At the GAM level, Ba2BiAs5 (Cm, No. 8) (remark: doubtful: it includes the strain energy of another functional's geometry) shows a mixing enthalpy with respect to C2/m BaAs3 and C2/m BaBi3 of 16.04 meV atom⁻¹.